First-principles data

When Ca₃Ag₃P (calcium silver phosphide) in Cmcm is calculated with r2SCAN meta-GGA, the ε′(633 nm) is -0.47 and the imaginary part of the dielectric function at 633 nm is 14.
When NaAg₂SbCl₈ in P1̄ is calculated with r2SCAN+rVV10, the theoretical minimum direct energy gap is 0.86 eV and the bandgap calculated with spin–orbit coupling (SOC) is 0.82 eV.
We ran r2SCAN meta-GGA on the Ba-Pd-Pt-Ga compound BaPdPtGa₂ in P4/nmm and found that its 450 nm reflectance is 44 %, its 550 nm reflectance is 62 %, its 633 nm reflectance is 62 % and its 650 nm reflectance is 63 %.
We ran HSE06 hybrid DFT on Na₂NiPtO₄ (sodium nickel platinum oxide) in P2/m and found that its largest magnitude of the magnetisation integrated over one Ni-centred atomic sphere is 1.71 μB.
We ran r2SCAN+rVV10 on Y6Bi3Sb2Se in C2/m and found that its atomic volume is 29 Å³ per atom.
We ran r2SCAN meta-GGA on Ti2WPd in P4/mmm and found that its principal component of the electric field gradient at the titanium site is 1.29 ×10²¹ V/m², its EFG asymmetry (Ti) is 0.00, its Ti quadrupolar coupling magnitude is 7.68 MHz, its frequency of the uppermost Ti NQR line is 1.65 MHz, its principal component of the electric field gradient at the tungsten site is 24.2 ×10²¹ V/m² and its EFG asymmetry (W) is 0.00.
We ran r2SCAN+rVV10 on C₆H₁₅N₃O₉ in P2₁ and found that its n(N 2p) per atom summed over filled states is 3.2 and its N 2p-band center vs. VBM (occupied states) is -7.23 eV.
We ran r2SCAN meta-GGA on the Sc-Zr-Au compound Sc₃ZrAu₄ in R3̄m and found that its ρλ product along the least favorable axis is 12.3 ×10⁻¹⁶ Ω m².
When OsC3O3I2 in C2/m is calculated with r2SCAN+rVV10, the theoretical smallest same-k valence-to-conduction gap with SOC is 2.11 eV.
When the 121Sb Mössbauer resonance in CaSb₃O₄Br₃ in I4mm is calculated with r2SCAN+rVV10, the mean isomer shift δ with respect to InSb is -7.17 mm/s.
We ran r2SCAN meta-GGA on TiNiAs₂ (titanium nickel arsenide) in Pnma and found that its avg. Bader vol. (Ti) is 10.0 Å³, its avg. Bader vol. (Ni) is 12.0 Å³ and its avg. Bader vol. (As) is 19.1 Å³.
When BaSr₂CrF₈ (barium strontium chromium fluoride) in P1̄ is calculated with r2SCAN+U, the conduction-band density-of-states effective mass is 13 m_0, the effective density of states in the conduction band at 300 K is 1.2e+21 per cm³, the spacing of the two lowest conduction bands in the spin channel of the CBM is 0.50 eV, the E_CBM(opposite spin) − E_CBM is 0.35 eV, the effective mass of holes is 26 m_0 and the hole density-of-states effective mass is 12 m_0.
We ran r2SCAN meta-GGA on the V-Fe-Ga compound V₅Fe₆Ga in Immm and found that its plasma frequency is 3.13 eV, its √⟨v_F²⟩ is 2.17 ×10⁵ m/s, its bulk resistivity × electron mean free path is 12.3 ×10⁻¹⁶ Ω m², its ħω_p,min is 2.63 eV, its maximum Drude plasma frequency is 3.50 eV and its resistivity × MFP along the best axis is 10.9 ×10⁻¹⁶ Ω m².
We ran r2SCAN meta-GGA on Rh5IrPt4 in P4/mmm and found that its shear modulus G is 129 GPa, its E is 334 GPa, its Poisson's coefficient ν is 0.30, its density is 17.1 g/cm^3, its bulk modulus (K) is 274 GPa and its universal elastic anisotropy index is 0.20.
We ran r2SCAN+rVV10 on C₁₅H₁₇N₃O₅ in P2₁ and found that its m*_h (5° off [101]) is 3.3 m_0, its m*_h (4° off [101̄]) is 15 m_0 and its b-axis hole mass m_h,b is 18 m_0.
We ran r2SCAN+rVV10 on PbH₃SBr₃ in Cm and found that its hole effective mass along the c axis is 0.55 m_0, its hole effective mass along [100] is 1.3 m_0 and its b-axis hole mass m_h,b is 1.3 m_0.